When a single Ga adatom on Zn(0001) is calculated with r2SCAN+rVV10, the closest Zn separation at the diffusion saddle point (lowest-barrier hop) is 2.66 Å, the hTS of the easiest hop (zero at the clean surface's outermost atom) is 2.13 Å, the atoms-in-molecules (AIM) charge at the saddle point of the minimum-barrier hop is 0.18 e and the abs(μ_spin) on the adatom (Hirshfeld, easiest-hop saddle) is 0.00 μB.